Computed values

[r²SCAN+rVV10] a-SiCN:H with 21 at.% H (modeled as Si46N32C26H28), one He atom, static structure, most stable location in one simulation box, center-to-nearest-atom distance in undisturbed glass: 2.19 Å, shortest contact: He···H 2.20 Å (remark: the glass is a bond-switching model): Bader charge on He = -0.02 e, maximum host-atom displacement = 0.05 Å, glass strain energy = 0.00 eV
[transition-state theory on optB88-vdW//r²SCAN+rVV10] amorphous SiO2 film surface with an areal OH density of 4.1/nm², reaction O-[C8H11O2Si]* + MoCl5 → O-MoCl4* + [C8H11O2Si]Cl at a full inhibitor layer of trimethoxy(phenyl)silane (bound by SiPh(OMe)3 + H* → SiC8H11O2* + CH4O; 2.1 per nm²), less one molecule per cell,, at a gas pressure of 10 Pa, in a 1.45 nm² simulation cell (remark: not checked against measurements; one patch of a glass that a learned potential made; the reference layer relaxed to a lower form; the slab has a lower form; with estimated vibrations): log10(net TOF / s⁻¹) at 250 °C, without competing reactions = -11.4, log10(net TOF / s⁻¹) at 400 °C, without competing reactions = -9.0, log10(net TOF / s⁻¹) at 550 °C, without competing reactions = -7.4
[PBE0-D3(BJ)//ωB97X-D3(BJ)] reaction POI2(g) → POI(g) + I(g) (remark: not checked against measurements): bond cleavage energy at 0 K = 0.87 eV
[ωB97M-V//ωB97X-D3(BJ)] gaseous AlH(OSiMe3), name: hydrido(trimethylsiloxo)aluminium: energy change on relaxation and rearrangement of the cation after vertical ionization = -1.21 eV, E(anion, optimized) − E(anion, neutral geometry) = -0.43 eV
[ωB97X-D3(BJ)] gaseous TiCl2(NH2)⁺, singlet, cation of: amidodichlorotitanium: ZPE correction = 0.777 eV, lowest harmonic frequency = 82 cm-1, ω_max (harmonic) = 3581 cm-1
[DFT-LDA] (100)-oriented TiO2/GeO2 superlattice in the rutile structure, 1 and 1 cation planes in turn, stress-free, space group Cmmm, the ideal rutile cell's axes (remark: not checked against measurements): lattice parameter a = 4.495 Å, lattice parameter b = 4.495 Å, length of lattice vector c = 2.871 Å, cell volume per formula unit = 29.00 Å3, largest absolute difference between a cell angle and 90° = 0.2 deg
[r²SCAN+rVV10] initially bare Mo(110), after adsorbing 4.8 F per nm², 0.84 nm² cell (remark: from a provisional projection): mean F-Mo ICOHP for added F bonded to 3 Mo = -1.85 eV, ICOBI bond index of the F–Mo bonds, averaged over added F with Mo coordination number 3 = 0.20
[r²SCAN on r²SCAN+rVV10 geometries] substrate-free HfO2 film 8 cation layers thick, cut parallel to the (111) plane of the monoclinic P21/c crystal, uncapped, lattice free to relax in plane, pre-relaxation areas (remark: not checked against measurements): surface energy per unit area (mean of both faces) = 1.46 J/m², energy above the bulk monoclinic (P21/c) polymorph = 276.8 meV per cation, absolute vacuum-level difference between the two surfaces = 0.00 eV
[rev-vdW-DF2] dissociation of adsorbed C2 into 2 C adatoms on Al/Co-terminated CoAl(110) (remark: the saddle has no imaginary mode on a rigid slab; the surface itself rearranges): length of the breaking C-C bond at the TS = 2.00 Å, change in forward activation energy on including zero-point energy = -0.05 eV
[r²SCAN+rVV10] rearranged OH-terminated amorphous InGaZnO4 with 5.2 OH/nm² replaced by F, 1.16 nm² supercell (remark: one patch of a glass that a learned potential made): average Bader charge, before surface modification, on surface Ga atoms that receive 1 added F = 1.96 e, mean QTAIM (Bader) atomic charge of surface Ga in the modified surface, 1 added F attached = 2.00 e, initial mean bond distance to back-bonded O neighbours, intact bonds, for surface Ga that takes up 1 added F = 1.887 Å, d_bb(Ga–O), mean over intact back bonds, after modification, surface Ga bonded to 1 added F = 1.879 Å
[optB88-vdW//rev-vdW-DF2] Rh(acac)3 adsorbed on Rh(111) precovered with 10.2 Si per nm², 1.57 nm² cell, acac: acetylacetonate (remark: the same calculation in rev-vdW-DF2 missed its lab check on clean surfaces): E_ads (negative if bound) = -2.14 eV, change in adsorption energy relative to the clean surface (positive = weaker binding) = 0.38 eV
[HISS + transition-state theory with a kT/h prefactor] regular O atom near the interface of amorphous Al2O3 on ZnO(11-20), 1.3 Å into the amorphous Al2O3 from interface 2, total charge +1, reaction: O-H → H on another O, sought towards the channel's middle (remark: one path at one site in one model; not checked against measurements): log10(k_reverse [s⁻¹]) at 125 °C, incl. ZPE = 7.6, log10(k_reverse [s⁻¹]) at 400 °C, incl. ZPE = 10.0
[r²SCAN-D4//ωB97X-D3(BJ)] gas-phase DEA reaction HfCl2(NH3) + e⁻ → HfCl(NH3) + Cl⁻ (remark: not checked against measurements): E_th (thermochemical, 0 K) = 1.58 eV
[DFT-LDA] ZrO2 in the polar orthorhombic Pca2₁ phase with Y on 12.5% of the cation sublattice, layered by filling adjacent cation planes ⊥ b in turn, and charge-compensating vacancies on 3.12% of O sites, Zr28Y4O62 periodic cell, no epitaxial constraint, relaxed lattice (remark: not checked against measurements; the polar phase is strongly distorted): Hill bulk modulus, B_H = 178 GPa, polycrystalline shear modulus in the Hill approximation = 78 GPa
[HSE06 hybrid DFT] diamond cubic Si (space group Fd-3m), Au on Si's site next to N on Si's site, charge +1, spin 1/2, about C1 symmetry, nucleus: Si with 3 Si at 2.32 to 2.37 Å and 1 Au at 2.42 Å, 4.07 Å from the atom with the most spin (remark: the isotropic part lacks core polarization): isotropic hyperfine interaction with the ²⁹Si nucleus = -53.1 MHz, anisotropic HF interaction constant b for ²⁹Si (defined by A∥ = a + 2b) = -21.9 MHz
[ωB97M-V//ωB97X-D3(BJ)] dissociative attachment of a free electron to MoO2F (gas phase, products MoO2⁻ and F) (remark: not checked against measurements): E_th (thermochemical, 0 K) = 3.77 eV
[RPBE//rev-vdW-DF2] Ru(CH3)Cp(CO)2 adsorbed on Ru(0001) (remark: the same calculation in rev-vdW-DF2 missed its lab check): E_ads (negative if bound) = -0.42 eV, E_f (vs. Ru(s), CH4(g), H2O(g), H2(g)) = 10.82 eV
[a collision-limit estimate on r²SCAN-D4//PBE0-D3(BJ)] gas-phase reaction [Bi(OEt)3]2 → 2 Bi(OEt)3 (remark: not checked against measurements; at the collision or kT/h limit): upper-bound log10 k(p→∞) at 300 °C, with k in s⁻¹ = 13.1
[B3LYP-D4/C-PCM] first transition state in the aqueous cleavage of the Si-O bond of Si(OH)3-OSiH3 (a cluster model of SiO2) by OH⁻ with N(CH3)4⁺, 3 further explicit waters, etchant at 1 mol/L, its parts already together, associative path; at this point: Si-O forms: Si–O distance to the leaving group = 1.668 Å, imaginary frequency magnitude = 175 cm-1, interatomic distance r(Si-O) for the developing bond = 2.402 Å, forming bond–leaving group bond angle = 177 deg
[transition-state theory on optB88-vdW//r²SCAN+rVV10] amorphous Si3N4 with 4.3 NH2 and 4.3 NH per nm², reaction Ru(C6H6)(chd) → Ru(C6H6)* + chd (Ru(C6H6)(chd) = (benzene)(1,3-cyclohexadiene)ruthenium) at a full inhibitor layer of acetylacetone (enol) (bound by Hacac + NH2* → C5H7O2* + NH3; 3.4 per nm²), 1.16 nm² cell, gas at 10 Pa (remark: not checked against measurements; a structure isn't fully relaxed; from a constrained structure, not a true saddle; its edge-sharing tetrahedra may be unusually reactive; one patch of a glass that a learned potential made; other bonds change too; the final products' energy is unknown; the slab has a lower form; with estimated vibrations): log10(net TOF / s⁻¹) at 150 °C, without competing reactions = -78.6, log10(net TOF / s⁻¹) at 250 °C, without competing reactions = -63.7, log10(net TOF / s⁻¹) at 350 °C, without competing reactions = -53.6
[r2SCAN meta-GGA] tetragonal (P42/nmc) ZrO2 with Te on 6.25% of the cation sites, stress-free, one quasi-random Zr30Te2O64 cell (remark: not checked against measurements): one third of the trace of the optical dielectric tensor = 5.17
[ωB97M-V without VV10//ωB97X-D3(BJ)] gaseous Hf(MeCp)(NMe2), name: (dimethylamido)(methylcyclopentadienyl)hafnium (remark: a ground state's spin is unsure; spin-contaminated): total dipole moment = 0.78 D
[r²SCAN-D4//ωB97X-D3(BJ)] dissociative electron ionisation of an isolated GeBr3I molecule giving neutral GeBr2I, Br⁺ and 2 outgoing electrons (remark: not checked against measurements): E_th (thermochemical, 0 K) = 14.75 eV
[r²SCAN + transition-state theory with a kT/h prefactor] N dangling bond (backed by three Ga) near the interface of SiO2 on GaN(1-100), 0.7 Å into the GaN from interface 2, total charge 0, reaction: N• + H2 → N-H + H (remark: one path at one site in one model; not checked against measurements): order of magnitude, log10(k/s⁻¹), of the forward rate with zero-point vibrational energy correction at 125 °C = 10.6, order of magnitude, log10(k/s⁻¹), of the forward rate with zero-point vibrational energy correction at 400 °C = 11.8, log10(k_reverse [s⁻¹]) at 125 °C, incl. ZPE = 7.1, log10(k_reverse [s⁻¹]) at 400 °C, incl. ZPE = 9.7